DFT results

DFT (r2SCAN) gives SmB3O6 [C2/c] a highest polar longitudinal frequency of 1577 cm-1.
r2SCAN and r2SCAN+rVV10 gives BaAg2HfS4 [I222, orthorhombic] a highest polar longitudinal frequency of 377 cm-1.
r2SCAN+U and HSE06 predicts that NiTeO4 [P21/c] has a highest polar longitudinal frequency of 786 cm-1.
DFT (r2SCAN) predicts that SrInTaO5 [C2/c, monoclinic] has a highest polar longitudinal frequency of 774 cm-1.
r2SCAN and r2SCAN+rVV10 gives Ag2ZnSnTeS3 [Cm, monoclinic] a highest polar longitudinal frequency of 351 cm-1.
DFT (r2SCAN) predicts that PbBiO2Cl [Cmcm, orthorhombic] has a highest polar longitudinal frequency of 561 cm-1.
r2SCAN+U and HSE06 predicts that SrCoRuO5 [C2/c] has a highest polar longitudinal frequency of 784 cm-1.
DFT (r2SCAN) predicts that Ba6SrZr(BO3)6 [R-3, rhombohedral] has a highest polar longitudinal frequency of 1346 cm-1.
DFT (r2SCAN) gives NASICON-type AgHf2(PO4)3 a highest polar longitudinal frequency of 1249 cm-1.
r2SCAN and r2SCAN+rVV10 predicts that rock-salt rubidium iodide [Fm-3m, cubic] has a highest polar longitudinal frequency of 107 cm-1. In the lab, it shows a zone-centre LO phonon of 105 cm⁻¹ (NaCl structure, 80 K, inelastic neutron scattering).
DFT (r2SCAN) gives MgSe2O7 [P-1, triclinic] a highest polar longitudinal frequency of 1024 cm-1.
DFT (r2SCAN) gives ordered AgTe0.5S1.5 [Cc, monoclinic] a highest polar longitudinal frequency of 367 cm-1.
r2SCAN and r2SCAN+rVV10 gives TlTeF5 [Pnma, orthorhombic] a highest polar longitudinal frequency of 598 cm-1.
r2SCAN and r2SCAN+rVV10 predicts that CaMg2SbAs [P3m1, trigonal] has a highest polar longitudinal frequency of 286 cm-1.
DFT (r2SCAN) predicts that La2OS2 [Pnma, orthorhombic] has a highest polar longitudinal frequency of 475 cm-1.
r2SCAN+U and HSE06 gives Ti2(SO4)3 [P-1] a highest polar longitudinal frequency of 1288 cm-1.
r2SCAN+U and HSE06 predicts that InWO4 [Cmmm, orthorhombic] has a highest polar longitudinal frequency of 843 cm-1.
r2SCAN and r2SCAN+rVV10 gives Ag2CdSnSeS3 [Cm, monoclinic] a highest polar longitudinal frequency of 353 cm-1.
DFT (r2SCAN) gives Sr3Co(CN)3 [P63/m] a highest polar longitudinal frequency of 1764 cm-1.
DFT (r2SCAN) predicts that AuGeP [C2, monoclinic] has a highest polar longitudinal frequency of 431 cm-1.
DFT (r2SCAN) gives La4N2Se2S [C2/m, monoclinic] a highest polar longitudinal frequency of 599 cm-1.
DFT (r2SCAN) predicts that Ca2YSbO6 [R-3] has a highest polar longitudinal frequency of 730 cm-1.
DFT (r2SCAN) gives Sr4NF5 [Immm, orthorhombic] a highest polar longitudinal frequency of 473 cm-1.
DFT (r2SCAN) gives Ag2Ta4O11 [R-3c, rhombohedral] a highest polar longitudinal frequency of 890 cm-1.
DFT (r2SCAN) gives ordered BeSnAs1.5P0.5 [C2, monoclinic] a highest polar longitudinal frequency of 556 cm-1.
r2SCAN and HSE06 gives Ca2AlRuO6 [C2/m, monoclinic] a highest polar longitudinal frequency of 820 cm-1.
DFT (r2SCAN) gives Ca2Nb2O7 [P21] a highest polar longitudinal frequency of 889 cm-1.
r2SCAN and PBEsol+U gives GaCrSe3 [Pnma, orthorhombic] a highest polar longitudinal frequency of 297 cm-1.
DFT (r2SCAN) gives BaSe2O5 (barium pyroselenite) [P21/c, monoclinic] a highest polar longitudinal frequency of 875 cm-1.
r2SCAN+U and HSE06 gives Ca2NbVO6 [P-1, triclinic] a highest polar longitudinal frequency of 799 cm-1.
r2SCAN and r2SCAN+rVV10 gives vacancy-ordered double perovskite cesium hexaiodotellurate(IV) a highest polar longitudinal frequency of 179 cm-1.
DFT (r2SCAN) gives InAl3N4 [Cm] a highest polar longitudinal frequency of 851 cm-1.